Calculated properties

Task: estimate the HSE06 result for Mg2Sc6O in Fm-3m, no. 225.
Answer: formation enthalpy -0.7 eV/atom

Task: estimate the SevenNet-l3i5 (machine-learned potential) result for RbYIn2Br6 in R3.
Answer: formation enthalpy -1.5 eV/atom

Task: estimate the PET-MAD-S 1.6 (machine-learned potential) result for SrAu4Bi4 in I4/m, no. 87.
Answer: formation enthalpy -0.2 eV/atom

Q: What does LDA give for Sr3Hg2P4 in C2/m, no. 12 (remark: doubtful: it includes the strain energy of another functional's geometry)?
A: The formation enthalpy is -0.9 eV/atom.

Task: estimate the vdW-DF-cx result for TaTiW2Mo2 in I4/mmm, no. 139 (remark: doubtful: it includes the strain energy of another functional's geometry).
Answer: formation enthalpy -0.1 eV/atom

Q: What does PET-OMat-S (machine-learned potential) give for CaCo2As2 in I4/mmm, no. 139?
A: The formation enthalpy is -0.6 eV/atom.

Task: estimate the r2SCAN result for MgPt2Ga in Fm-3m.
Answer: formation enthalpy -0.7 eV/atom

Task: estimate the HSE06 result for ZrTe3Se in Ama2, no. 40.
Answer: formation enthalpy -0.7 eV/atom

Q: What does HSE06 give for AuNi8CuSn2 in P3m1, no. 156 (remark: doubtful: it includes the strain energy of another functional's geometry)?
A: The formation enthalpy is 0.0 eV/atom.

Q: What does BEEF-vdW give for RuCuAl2 in P4/mmm?
A: The formation enthalpy is -0.5 eV/atom.

Task: estimate the SOGGA result for CaYAu2Sn2 in P-3m1, no. 164.
Answer: formation enthalpy -0.8 eV/atom

Task: estimate the SevenNet-l3i5 (machine-learned potential) result for Cu2CrCl6 in R3, no. 146 (remark: doubtful: it includes the strain energy of another functional's geometry).
Answer: formation enthalpy -0.7 eV/atom